DFT results

compound  symmetry  case  functional  remark  result  expt.
HfPt3 on InP(001)  -  -  r²SCAN  -  specific interfacial energy 1.11 J/m2  -
tetragonal HgCdTe2(112) [zincblende (110)]/tetragonal InGaSb2(112) [zincblende (110)] stack, fit 4  -  -  r²SCAN+rVV10 with dielectric-dependent hybrid r²SCAN band edges  not checked against measurements  valence band offset ΔE_v (positive if lower in InGaSb2) -0.54 eV; conduction band offset ΔE_c (positive if lower in InGaSb2) -0.10 eV  -
I41/amd ScPO4(100) on Fd-3m Si(111)  -  -  r²SCAN+rVV10 with HSE06 band edges  -  valence band offset ΔE_v (positive if lower in Si) -4.89 eV; conduction band offset ΔE_c (positive if lower in Si) 0.70 eV  -
interfacial arsenic impurity on silicon lattice sites, PdSi(001) on Si(111)  -  1.3×10¹⁴ per cm²  r²SCAN  an idealized interface; this method failed its lab check  dopant energy on the Si sublattice deep inside PdSi, relative to the primary interface site 0.76 eV  -
film of orthorhombic V3B4(001) on tetragonal Mo3B2(201)  -  -  r²SCAN+rVV10  -  ideal work of separation (W_sep) 4.85 J/m2; minimum distance across the interface d_min 1.95 Å; V_CPD -0.64 eV  -
AlAs(110)–La interface  -  -  r²SCAN with HSE06 band edges  this method failed a lab check: a barrier's change between two contacts on one III–V crystal; this method failed a lab check: a barrier's change between two nitrides or other such compounds on Si or Ge  n-type SBH 0.62 eV; p-type SBH 1.37 eV  -
Fm-3m Co2FeAl(100) on Pnnm OsP2(101)  -  -  r²SCAN+rVV10 with HSE06 band edges  this method failed a lab check: a barrier's change between two metals on one substrate  n-type SBH 0.60 eV; p-type SBH 0.78 eV  -
film of orthorhombic ZrO2(100) on cubic Cu(100)  -  -  r²SCAN+rVV10  an idealized interface; this method failed its lab check  inverse interfacial capacitance density in the optical limit -0.2 m²/F; frozen-ion interfacial contribution to the equivalent oxide thickness -0.1 Å  -
P-3m1 ZrSe2(0001) on R-3m RbLaS2(0001)  -  -  r²SCAN+rVV10 with HSE06 band edges  -  valence band offset ΔE_v (positive if lower in RbLaS2) -0.14 eV; conduction band offset ΔE_c (positive if lower in RbLaS2) -2.73 eV  -
film of crystalline Os3Nb on a-Al2O3, interfacial oxygen 2 nm⁻²  -  -  r²SCAN  a learned potential made the glass  workfunction of the detached gate metal 4.813 eV; work of separation with slabs frozen at the interface geometry 2.234 J/m2  -
tetragonal AlInP2(100) [zincblende (110)]/tetragonal ZnSnP2(110) stack  -  -  r²SCAN+rVV10 with HSE06 band edges  not checked against measurements  valence band offset ΔE_v (positive if lower in ZnSnP2) -0.30 eV; conduction band offset ΔE_c (positive if lower in ZnSnP2) 0.17 eV  -
Cr(110) bonded to Mg2SiO4(100) (olivine type)  -  -  r²SCAN+rVV10 with HSE06 band edges  -  n-type SBH 2.42 eV  -
F-43m AgI(110) on P-4m2 InGaSb2(112) [zincblende (110)], fit 2  -  -  r²SCAN+rVV10 with dielectric-dependent hybrid r²SCAN band edges  not checked against measurements  valence band offset ΔE_v (positive if lower in InGaSb2) -1.65 eV; conduction band offset ΔE_c (positive if lower in InGaSb2) 1.26 eV  -
AlN(0001)–PdGe interface  -  -  r²SCAN with HSE06 band edges  this method failed its lab check  n-type SBH 2.63 eV; p-type SBH 2.97 eV  -
Cmcm YSi(010) on R-3m Sb2Te3(0001)  -  -  r²SCAN+rVV10  -  minimum distance across the interface d_min 3.18 Å; interfacial dipole shift -1.59 eV  -
junction between Ba0.5Ca0.5Hf0.75Sn0.25O3 and Pb0.5Ba0.5ZrO3, pseudomorphic on SrHfO3(001)  -  -  a dielectric-dependent hybrid with spin–orbit coupling  this method failed a lab check: barrier for electrons  conduction band offset ΔE_c (positive if lower in Ba0.5Ca0.5Hf0.75Sn0.25O3) -1.092 eV  -
Si(111)–Lu5Si3 interface, with F segregated at the interface  -  -  r²SCAN with HSE06 band edges  this method failed its lab check  n-type SBH 0.12 eV; p-type SBH 1.00 eV  -
cubic CaO(100)/hexagonal GaN(11-20) stack  -  -  HSE06  this method missed its lab check  valence band offset ΔE_v (positive if lower in GaN) -0.66 eV; conduction band offset ΔE_c (positive if lower in GaN) 1.44 eV  the interface of GaN with CaO: valence band offset 1 eV (GaN's edge is the higher, film, XPS), conduction band offset 2.5 eV (CaO's edge is the higher, film, XPS)
Zn(0001) bonded to Si-terminated Ti3SiC2(0001) (312 MAX type)  -  -  r²SCAN+rVV10  -  separation work 1.90 J/m2; angle of contact 0 degrees; separation between the metal and substrate slabs 2.18 Å  -
PbS  Fm-3m  -  r²SCAN  a coarse k-mesh leaves it low  electronic dielectric constant 13.7  electronic permittivity 17.2 (NaCl type, 300 K)
film of RuSc on a-ZrO2  -  -  r²SCAN  a learned potential made the glass; this method failed a lab check: effective work function on HfO₂  eWF 3.724 eV  -
orthorhombic PtF4(100)/orthorhombic LaFeO3(110) stack  -  -  r²SCAN+rVV10 with HSE06 band edges  -  valence band offset ΔE_v (positive if lower in LaFeO3) -0.49 eV; conduction band offset ΔE_c (positive if lower in LaFeO3) -0.85 eV  -
film of monoclinic CuAl(11-2) on hexagonal Tl(10-11)  -  -  r²SCAN+rVV10  -  ideal work of separation (W_sep) 1.39 J/m2; minimum distance across the interface d_min 2.72 Å; V_CPD 0.84 eV  -
Fd-3m MgAl2O4(110) on Fm-3m K2Te(110)  -  -  r²SCAN+rVV10 with HSE06 band edges  -  valence band offset ΔE_v (positive if lower in K2Te) -2.01 eV; conduction band offset ΔE_c (positive if lower in K2Te) 2.47 eV  -
1L-BiOI/NbSe2 interface  -  -  r²SCAN+rVV10 with HSE06 band edges  this method failed a lab check: a barrier's change between two contacts, against spectra  p-type SBH 1.178 eV  -
Ir(111) bonded to ZnGa2O4(001) (spinel type)  -  -  r²SCAN+rVV10  -  separation between the metal and substrate slabs 1.90 Å  -
Zn_Ge or Zn_Si at the Ge/Si(001) interface  -  1.69×10¹⁴ per cm²  r²SCAN  -  interface segregation energy E_seg with respect to bulk Si -0.81 eV; interface segregation energy E_seg with respect to bulk Ge 0.12 eV; partitioning energy (bulk Ge minus bulk Si) -0.92 eV  -
film of cubic YMg(110) on TiO2(100) [P42/mnm]  -  -  r²SCAN+rVV10  this method failed a lab check: work of separation  ideal work of separation (W_sep) 2.24 J/m2  -
film of orthorhombic YF3(010) on tetragonal Mo2N(001)  -  -  r²SCAN+rVV10  an idealized interface; this method failed its lab check  static (relaxed-ion) inverse interfacial capacitance -1.2 m²/F; interface contribution to EOT (relaxed ions) -0.4 Å  -
PtIn2 on Ge(110)  -  -  r²SCAN with HSE06 band edges  this method failed its lab check  n-type SBH 0.65 eV; p-type SBH 0.00 eV  -
junction between β-Ga2O3 and β-Al1.25In0.25Ga0.5O3, pseudomorphic on β-Ga2O3(001)  -  -  a dielectric-dependent hybrid with spin–orbit coupling  this method failed a lab check: barrier for holes  valence band offset ΔE_v (positive if lower in β-Al1.25In0.25Ga0.5O3) 0.231 eV  -
a-Al0.6Si0.4O0.68N0.68 on 4H-SiC  -  -  r²SCAN  a learned potential made the glass  gate insulator density ρ_ins 2.615 g/cm3; insulator's high-frequency relative permittivity ε_∞ 3.040  -